Formula & Theory & Remark & Static dielectric constant \\
\hline
melt-quenched amorphous Si0.92B0.08O0.28N1.12 & r²SCAN & a learned potential made the glass & 7.66 \\
melt-quenched amorphous In2O3–SnO2–Ga2O3–ZnO (46.5 mol% In2O3, 32.6 mol% SnO2, 8.5 mol% Ga2O3, 12.4 mol% ZnO) & r²SCAN & a learned potential made the glass & 16.1 \\
amorphous As47S28Se25 & r²SCAN & a learned potential made the glass & 10.3 \\
amorphous Si70Mg30 oxynitride with 34% N & r²SCAN & a learned potential made the glass & 6.81 \\
amorphous Ge30Si28Se42 & r²SCAN & a learned potential made the glass & 12.6 \\
amorphous Ga50Sn32In18 oxide & r²SCAN & a learned potential made the glass & 13.1 \\
amorphous Si68Sr26P6 oxide & r²SCAN & a learned potential made the glass & 6.47 \\
melt-quenched amorphous ZnO–HfO2–ZrO2–In2O3 (58.6 mol% ZnO, 25.1 mol% HfO2, 11.5 mol% ZrO2, 4.7 mol% In2O3) & r²SCAN & a learned potential made the glass & 15.8 \\
melt-quenched amorphous Al2O3–MgO–Y2O3 (52.8 mol% Al2O3, 40 mol% MgO, 7.2 mol% Y2O3) & r²SCAN & a learned potential made the glass & 9.85 \\
melt-quenched amorphous C16H26N22Si36 (2.189 g/cc) & r²SCAN & a learned potential made the glass & 6.49 \\
melt-quenched amorphous Y2O3–Al2O3–ZrO2 (47.3 mol% Y2O3, 31.2 mol% Al2O3, 21.4 mol% ZrO2) & r²SCAN & a learned potential made the glass & 15.4 \\
amorphous La85Al9Si6 oxynitride with 6% N & r²SCAN & a learned potential made the glass & 27.7 \\
melt-quenched amorphous HfO2–La2O3–Y2O3 (88.3 mol% HfO2, 7.3 mol% La2O3, 4.5 mol% Y2O3) & r²SCAN & a learned potential made the glass & 20.4 \\
amorphous Hf78Al17Ti5 oxide & r²SCAN & a learned potential made the glass & 17.8 \\
melt-quenched amorphous TiO2–ZrO2–SiO2 (50 mol% TiO2, 36 mol% ZrO2, 14 mol% SiO2) & r²SCAN & a learned potential made the glass & 21.2 \\
melt-quenched amorphous TiO2–HfO2–Y2O3 (50 mol% TiO2, 36.4 mol% HfO2, 13.6 mol% Y2O3) & r²SCAN & a learned potential made the glass & 23.3 \\
amorphous Y39Hf31Zr30 oxynitride with 29% N & r²SCAN & a learned potential made the glass & 23.0 \\
melt-quenched amorphous Ta2O5–TiO2–WO3–Bi2O3 (55.2 mol% Ta2O5, 27.2 mol% TiO2, 12.8 mol% WO3, 4.8 mol% Bi2O3) & r²SCAN & a learned potential made the glass & 22.6 \\
amorphous Si oxynitride with 59% N & r²SCAN & a learned potential made the glass & 6.51 \\
amorphous Ta52Ba19Ga17Ge12 oxide & r²SCAN & a learned potential made the glass & 14.8 \\
melt-quenched amorphous Hf–Y–Zr–Si–O–N (21.4 at.% Hf, 8.3 at.% Y, 4 at.% Zr, 2.5 at.% Si, 54.9 at.% O and 8.9 at.% N) & r²SCAN & a learned potential made the glass & 19.3 \\
melt-quenched amorphous In5As38Se57 (at.%) & r²SCAN & a learned potential made the glass & 15.0 \\
amorphous In33Al29Sn22Zn16 oxide & r²SCAN & a learned potential made the glass & 13.4 \\
melt-quenched amorphous Si26Se74 (at.%) & r²SCAN & a learned potential made the glass & 5.83 \\